[DFT-HSE06] zinc blende SiGe, point defect Cu_Si, atomically ordered alloy, net magnetization 1 μB/cell (q = 0), 0 μB/cell (q = -1) (remark: the spin is unsure; a lower electronic state was found; such energies were too low in their lab check): vertical emission energy if radiative (electron capture at charge 0) = 0.58 eV, vertical photoionization energy (hole release from charge 0) = 0.51 eV
[DD-r2SCAN] wurtzite AlN, point defect Li_Al, total spin moment of 2 μB in the 0 charge state and 1 μB in the -1 charge state (remark: such values missed their lab check): vertical emission energy if radiative (electron capture at charge 0) = 4.13 eV, vertical photoionization energy (electron release from charge -1) = 5.84 eV, vertical emission energy if radiative (hole capture at charge -1) = 0.81 eV, vertical photoionization energy (hole release from charge 0) = 2.52 eV